Q: What does r2SCAN give for an ordered alloy formed by replacing 1 out of every 8 In atoms with Ge in InP (space group F4̄3m, #216) (F4̄3m In₇GeP₈ cell, zero net charge, (111)[112̄] shear deformation with all other strains free to relax)?
A: The strain energy (at 1.4% shear strain) is 0.3 meV/atom, the strain energy (at 3.5% shear strain) is 2.1 meV/atom, the strain energy (at 7% shear strain) is 7.8 meV/atom, the strain energy (at 10.5% shear strain) is 16.4 meV/atom, the strain energy (at 14% shear strain) is 27.4 meV/atom and the strain energy (at 17.5% shear strain) is 40.6 meV/atom.

Q: What does r2SCAN give for ZnS (space group P6₃mc, #186) (B4 structure, fully relaxed (pure) shear in the (0001)[11̄00] system)?
A: The strain energy (at 21% shear strain) is 74.2 meV/atom, the strain energy (at 24.5% shear strain) is 97.9 meV/atom, the strain energy (at 28% shear strain) is 122.9 meV/atom, the strain energy (at 30.2% shear strain) is 138.6 meV/atom, the strain energy (at 31.5% shear strain) is 148.3 meV/atom and the strain energy (at 33.2% shear strain) is 160.4 meV/atom.

Task: estimate the r2SCAN result for an ordered alloy formed by replacing 1 out of every 16 Ru atoms with Ta in Ru (space group P6₃/mmc, #194) (neutral Ru₁₅Ta supercell, space group P6̄m2, uniaxial tension along [0001], all other stress components relaxed) (remark: run without spin, though a magnetic state lies lower at the highest stress).
Answer: strain energy (at 1% tensile strain) 2.3 meV/atom, strain energy (at 2.5% tensile strain) 14.1 meV/atom, strain energy (at 5% tensile strain) 53.6 meV/atom, strain energy (at 7.5% tensile strain) 113.9 meV/atom, strain energy (at 8.8% tensile strain) 150.4 meV/atom and strain energy (at 10% tensile strain) 190.2 meV/atom

Task: estimate the r2SCAN result for AlAs (space group F4̄3m, #216) (under (111)[1̄1̄2] shear, all other stress components relaxed).
Answer: strain energy (at 1.4% shear strain) 0.5 meV/atom, strain energy (at 3.5% shear strain) 3.3 meV/atom, strain energy (at 7% shear strain) 13.6 meV/atom, strain energy (at 10.5% shear strain) 31.5 meV/atom, strain energy (at 14% shear strain) 57.5 meV/atom and strain energy (at 17.5% shear strain) 92.0 meV/atom

Task: estimate the r2SCAN result for an ordered alloy formed by replacing 1 out of every 16 Mo atoms with Pb in Mo (space group Im3̄m, #229) (uncharged Mo₁₅Pb ordered cell, symmetry Pm-3m, pulled along [100] under uniaxial stress).
Answer: strain energy (at 1% tensile strain) 1.5 meV/atom, strain energy (at 2.5% tensile strain) 9.2 meV/atom, strain energy (at 5% tensile strain) 34.8 meV/atom, strain energy (at 7.5% tensile strain) 73.0 meV/atom, strain energy (at 10% tensile strain) 120.1 meV/atom and strain energy (at 12.5% tensile strain) 171.1 meV/atom

Task: estimate the r2SCAN result for CdTe (space group F4̄3m, #216) (isotropic in-plane tensile strain, (110) orientation, out-of-plane lattice spacing optimized) (remark: past the first instability in r2SCAN).
Answer: strain energy (at 12% biaxial strain) 187.4 meV/atom, strain energy (at 14% biaxial strain) 245.2 meV/atom, strain energy (at 16% biaxial strain) 305.7 meV/atom and strain energy (at 18% biaxial strain) 366.6 meV/atom

Task: estimate the r2SCAN result for Ga₂O₃ (space group R3̄c, #167) (corundum-type, [0001] tensile loading, remaining stresses kept at zero).
Answer: strain energy (at 1% tensile strain) 0.9 meV/atom, strain energy (at 2.5% tensile strain) 5.7 meV/atom, strain energy (at 5% tensile strain) 22.9 meV/atom, strain energy (at 7.5% tensile strain) 50.9 meV/atom and strain energy (at 10% tensile strain) 89.2 meV/atom

Q: What does r2SCAN give for TaN (space group P-6m2) (WC-type structure, in shear on (11-20) along [0001], other stresses relaxed)?
A: The strain energy (at 1.4% shear strain) is 1.7 meV/atom, the strain energy (at 3.5% shear strain) is 10.3 meV/atom, the strain energy (at 7% shear strain) is 40.5 meV/atom, the strain energy (at 10.5% shear strain) is 88.7 meV/atom and the strain energy (at 14% shear strain) is 152.4 meV/atom.

Q: What does PBEsol give for Ni (space group Fm3̄m, #225) (under (001)[110] shear, all other stress components relaxed) (remark: past the first instability in PBEsol)?
A: The strain energy (at 17.5% shear strain) is 123.6 meV/atom, the strain energy (at 21% shear strain) is 165.9 meV/atom, the strain energy (at 24.5% shear strain) is 208.8 meV/atom and the strain energy (at 28% shear strain) is 250.4 meV/atom.